{"formula": "Ti2LuScO6", "sg": "P-3m1", "xc": "MACE-MPA-0 (machine-learned potential)", "bulk modulus [GPa]": 178}
{"formula": "ZnIn6GeN8", "sg": "P3m1", "xc": "SevenNet-0 (machine-learned potential)", "bulk modulus [GPa]": 119}
{"formula": "TaHf5N6", "sg": "Amm2", "xc": "SevenNet-0 (machine-learned potential)", "bulk modulus [GPa]": 298}
{"formula": "hexagonal WO3", "sg": "P6/mmm", "experiment": "WO3 (P21/c): bulk modulus = 27 GPa", "xc": "DFT (PBEsol)", "bulk modulus [GPa]": 187}
{"formula": "ZrSSe", "sg": "P3m1", "case": "lattice parameters set to SnSSe values", "xc": "rev-vdW-DF2", "bulk modulus [GPa]": 30}
{"formula": "Al", "sg": "Fm-3m", "case": "initial structure: fcc", "experiment": "bulk modulus = 70 GPa", "xc": "DFT (PBE)", "bulk modulus [GPa]": 79}
{"formula": "zinc-blende HfC", "sg": "F-43m", "experiment": "HfC (Fm-3m): bulk modulus = 241 GPa (298 K)", "xc": "DFT-LDA", "bulk modulus [GPa]": 173}
{"formula": "AgNa3O3", "sg": "P42/mnm", "xc": "SevenNet-l3i5 (machine-learned potential)", "bulk modulus [GPa]": 39}
{"formula": "Ge6SSe5", "sg": "P2/m", "xc": "SevenNet-l3i5 (machine-learned potential)", "bulk modulus [GPa]": 56}
{"formula": "Zn2HgCdS4", "sg": "Cm", "xc": "DFT (PBE)", "bulk modulus [GPa]": 58}
{"formula": "Mg3SeTe2", "sg": "Immm", "xc": "PET-OMat-S (machine-learned potential)", "bulk modulus [GPa]": 50}
{"formula": "AlRuLa2O6", "sg": "R-3", "xc": "SevenNet-l3i5 (machine-learned potential)", "bulk modulus [GPa]": 179}